Calculated properties

FeAu<sub>3</sub>O<sub>6</sub> (space group C2/m) was studied in r2SCAN+U, where its one-dimensional r.m.s. amplitude of vibration of iron atoms at 298 K equals 0.073 Å, its one-dimensional r.m.s. amplitude of vibration of gold atoms at 298 K equals 0.067 Å and its one-dimensional r.m.s. amplitude of vibration of oxygen atoms at 298 K equals 0.092 Å.